When an In atom (bonded to 6 O; 3.03 Å from the defect) at interstitial H (charge +1; as a hydroxyl; nearest metals In at 2.5 Å, Zn at 2.5 Å, Zn at 2.8 Å, In at 2.9 Å and In at 3.0 Å) in a-InGaZnO (In:Ga:Zn = 3:2:1) is calculated with LAK on r2SCAN geometries (remark: such values missed their lab check, which had only other elements; a learned potential made the glass), the quadrupole coupling C_Q of ¹¹⁵In is 207 MHz.
We ran LAK on r2SCAN geometries on an In atom (bonded to 6 O; 2.56 Å from the defect) at interstitial H (charge -1; as a hydroxyl; nearest metals Zn at 2.4 Å, In at 2.6 Å, In at 2.6 Å, In at 2.7 Å and In at 2.9 Å) in In-Zn-O in the amorphous phase (In:Zn at. ratio 5:1) (remark: such values missed their lab check, which had only other elements; a learned potential made the glass; metals trap two of the electrons, and in HSE06 such forms are almost never as stable as charge +1; includes a lasting rearrangement of the glass) and found that its quadrupole coupling C_Q of ¹¹⁵In is 240 MHz.
When an In atom (bonded to 6 O; 3.91 Å from the defect) at an O vacancy (charge +2; the missing O was bonded to 2 In, 1 Ga and 1 Zn; nearest metals In at 2.0 Å, Ga at 2.1 Å, In at 2.6 Å, Zn at 2.8 Å and Zn at 3.2 Å) in amorphous In-Ga-Zn oxide (In:Ga:Zn = 3:1:2) is calculated with HSE06 on r2SCAN geometries (remark: such values missed their lab check, which had only other elements; a learned potential made the glass; includes a lasting rearrangement of the glass), the quadrupole coupling C_Q of ¹¹⁵In is 125 MHz.
When an In atom (bonded to 5 O; 2.98 Å from the defect) at interstitial H (charge -1; as H on metal; nearest metals In at 1.8 Å, In at 2.0 Å, In at 3.0 Å, In at 3.4 Å and Ga at 3.5 Å) in amorphous In-Ga oxide (In:Ga = 2:1) is calculated with DFT-r2SCAN (remark: such values missed their lab check, which had only other elements; a learned potential made the glass; usually not the lowest form at this charge; includes a lasting rearrangement of the glass), the quadrupole coupling C_Q of ¹¹⁵In is 219 MHz and the field-gradient asymmetry η is 0.23.
When an In atom (neighbours O at 2.11, 2.11, 2.12, 2.18 and 2.19 Å; nearest metal In at 3.24 Å; 2.35 Å from the defect) at an O vacancy (charge +2; the missing O was bonded to 3 In; nearest metals In at 2.2 Å, In at 2.3 Å, In at 2.4 Å, In at 3.1 Å and In at 3.2 Å) in amorphous In2O3 is calculated with HSE06 on r2SCAN geometries (remark: such values missed their lab check, which had only other elements; a learned potential made the glass), the quadrupole coupling C_Q of ¹¹⁵In is 223 MHz and the field-gradient asymmetry η is 0.60.
We ran HSE06 on r2SCAN geometries on an In atom (bonded to 5 O; 3.03 Å from the defect) at interstitial H (charge -1; as H on metal; nearest metals Ga at 1.8 Å, In at 2.1 Å, In at 2.3 Å, In at 3.0 Å and Ga at 3.3 Å) in amorphous In-Ga oxide (In:Ga = 1:1) (remark: such values missed their lab check, which had only other elements; a learned potential made the glass; usually not the lowest form at this charge) and found that its quadrupole coupling C_Q of ¹¹⁵In is 306 MHz.
We ran DFT-r2SCAN on an In atom (bonded to 5 O; to 6 O without the defect; 2.57 Å from the defect) at an O vacancy holding two H (charge +2; as one H on metal and a hydroxyl; the missing O was bonded to 3 In and 1 Zn; nearest metals In at 2.1 Å, In at 2.1 Å, In at 2.6 Å, Zn at 2.9 Å and In at 3.2 Å) in In-Zn-O in the amorphous phase (In:Zn at. ratio 2:1) (remark: such values missed their lab check, which had only other elements; a learned potential made the glass) and found that its quadrupole coupling C_Q of ¹¹⁵In is 291 MHz and its field-gradient asymmetry η is 0.65.
We ran DFT-r2SCAN on an In atom (bonded to 6 O at 2.10 to 2.43 Å) in In-Ga-O in the amorphous phase (In:Ga at. ratio 1:5) (no defects, quench #7) (remark: such values missed their lab check, which had only other elements; a learned potential made the glass) and found that its quadrupole coupling C_Q of ¹¹⁵In is 211 MHz and its field-gradient asymmetry η is 0.63.
When an In atom (with a share of the trapped electrons; neighbours O at 2.14, 2.20, 2.24 and 2.36 Å; H at 2.03 Å; nearest metal In at 2.89 Å; 1.85 Å from the defect) at an O vacancy with one H 2.6 Å away (charge -1; as H on metal; the missing O was bonded to 2 In and 2 Zn; the metals nearest to the vacant site are In at 1.6 Å, In at 1.9 Å, Zn at 2.6 Å, Zn at 2.7 Å and Zn at 2.9 Å) in amorphous In-Ga-Zn oxide (In:Ga:Zn = 5:1:6) is calculated with HSE06 on r2SCAN geometries (remark: such values missed their lab check, which had only other elements; a learned potential made the glass; it may ionize in a larger cell; metals trap two of the electrons, and in HSE06 such forms are almost never as stable as charge +1), the quadrupole coupling C_Q of ¹¹⁵In is 174 MHz and the field-gradient asymmetry η is 0.85.
When an In atom (bonded to 5 O; 2.60 Å from the defect) at interstitial H (charge +1; as a hydroxyl; nearest metals Zn at 2.5 Å, In at 2.6 Å, In at 2.6 Å, In at 3.3 Å and Zn at 3.4 Å) in a-InGaZnO (In:Ga:Zn = 4:1:1) is calculated with DFT-r2SCAN (remark: such values missed their lab check, which had only other elements; a learned potential made the glass), the quadrupole coupling C_Q of ¹¹⁵In is 187 MHz and the field-gradient asymmetry η is 0.71.
When an In atom (bonded to 5 O; 3.30 Å from the defect) at interstitial H (charge +1; as a hydroxyl; nearest metals Ga at 2.3 Å, In at 2.7 Å, Ga at 3.1 Å, In at 3.3 Å and Ga at 3.3 Å) in In-Ga-O in the amorphous phase (In:Ga at. ratio 1:2) is calculated with LAK on r2SCAN geometries (remark: such values missed their lab check, which had only other elements; a learned potential made the glass), the quadrupole coupling C_Q of ¹¹⁵In is 237 MHz.
When an In atom (bonded to 6 O; to 5 O without the defect; 3.81 Å from the defect) at an O vacancy holding one H (charge -1; as H on metal; the missing O was bonded to 1 In, 1 Ga and 1 Zn; nearest metals Zn at 1.7 Å, In at 1.9 Å, Ga at 2.3 Å, Ga at 2.6 Å and Ga at 3.1 Å) in glassy InGaZnO₄ is calculated with DFT-r2SCAN (remark: such values missed their lab check, which had only other elements; a learned potential made the glass; it may ionize in a larger cell; metals trap two of the electrons, and in HSE06 such forms are almost never as stable as charge +1), the quadrupole coupling C_Q of ¹¹⁵In is 205 MHz and the field-gradient asymmetry η is 0.42.
When an In atom (bonded to 6 O at 2.09 to 2.52 Å) in a-InGaZnO (In:Ga:Zn = 2:1:3) (no defects, quench #3) is calculated with DFT-r2SCAN (remark: such values missed their lab check, which had only other elements; a learned potential made the glass), the quadrupole coupling C_Q of ¹¹⁵In is 211 MHz and the field-gradient asymmetry η is 0.60.
We ran LAK on r2SCAN geometries on an In atom (bonded to 5 O; 2.83 Å from the defect) at an O vacancy (charge 0; the missing O was bonded to 4 In; nearest metals In at 1.9 Å, In at 2.3 Å, In at 2.6 Å, In at 2.6 Å and In at 2.8 Å) in amorphous In-Ga-Zn oxide (In:Ga:Zn = 3:1:1) (remark: such values missed their lab check, which had only other elements; a learned potential made the glass; it may ionize in a larger cell) and found that its quadrupole coupling C_Q of ¹¹⁵In is -240 MHz.
We ran HSE06 on r2SCAN geometries on an In atom (with a share of the trapped electrons; neighbours O at 2.13, 2.16, 2.22 and 2.23 Å; nearest metal Ga at 2.68 Å; 1.6 Å from the defect) at an O vacancy (charge 0; the missing O was bonded to 2 In and 1 Ga; nearest metals In at 1.6 Å, Ga at 1.6 Å, In at 2.3 Å, In at 3.2 Å and Ga at 3.5 Å) in amorphous In-Ga oxide (In:Ga = 3:1) (remark: such values missed their lab check, which had only other elements; a learned potential made the glass) and found that its quadrupole coupling C_Q of ¹¹⁵In is -156 MHz and its field-gradient asymmetry η is 0.71.
We ran LAK on r2SCAN geometries on an In atom (bonded to 5 O; 2.73 Å from the defect) at an O vacancy holding two H (charge +2; as one H on metal and a hydroxyl; the missing O was bonded to 2 In and 2 Zn; nearest metals In at 1.9 Å, Zn at 2.1 Å, Zn at 2.2 Å, In at 2.6 Å and Zn at 3.7 Å) in amorphous In-Ga-Zn oxide (In:Ga:Zn = 5:1:3) (remark: such values missed their lab check, which had only other elements; a learned potential made the glass) and found that its quadrupole coupling C_Q of ¹¹⁵In is -180 MHz.